Computed values

the seventh transition state in the aqueous cleavage of the Si-N bond of SiF2-NH in the ring SiF2NH(SiH2NH)3 (a cluster model of silicon nitride) by water (helped by H3PO4), 3 further explicit waters, etchant at 1 mol/L, associative path; at this point: Si-O breaks by B3LYP-D4/C-PCM → Si-N bond distance (bond to the leaving group) 1.850 Å, magnitude of the unstable-mode frequency 41 1/cm
intermediate no. 3 in the aqueous reaction of the OH⁻ anion that cleaves the Si-N bond of Si(NH2)2(OH)-NHSiH3, a silicon-nitride cluster model, 4 further explicit waters, etchant at 1 mol/L, associative path; at this point: adduct by B3LYP-D4/C-PCM → Si-N bond distance (bond to the leaving group) 2.031 Å
product complex of the gas-phase ligand exchange W((CH3)3CN)2(N(CH3)2)2 + Si2H6 → WH((CH3)3CN)2(N(CH3)2) + CH3N(CH3)SiH2SiH3, total electron spin 0 by ωB97X-D3(BJ) → r_Si–N (bond formed during the reaction) 1.77 Å, Si-N Mayer bond order (bond formed by the reaction) 0.93
the second transition state in the aqueous cleavage of the Si-N bond of SiF3-NHSiH3 (a cluster model of silicon nitride) by F⁻, 2 further explicit waters, etchant at 1 mol/L, associative path; at this point: Si-O forms by B3LYP-D4/C-PCM → Si-N bond distance (bond to the leaving group) 1.757 Å, magnitude of the unstable-mode frequency 88 1/cm, interatomic distance r(Si-O) for the developing bond 2.387 Å, bond angle between the attacking and departing groups 84 °